DFT results

amorphous In-Ga oxide (In:Ga = 1:5), Ga atom (with a share of the trapped electrons; neighbours O at 1.94, 1.98, 2.04 and 2.10 Å; nearest metal Ga at 2.55 Å; 1.72 Å from the defect) at an O vacancy (charge 0; the missing O was bonded to 3 Ga; nearest metals Ga at 1.4 Å, Ga at 1.7 Å, Ga at 2.8 Å, Ga at 3.1 Å and Ga at 3.3 Å) by HSE06 on r2SCAN geometries (remark: such values missed their lab check; a learned potential made the glass; includes a lasting rearrangement of the glass) -> NQCC C_Q for Ga-71 33.8 MHz, quadrupolar asymmetry 0.00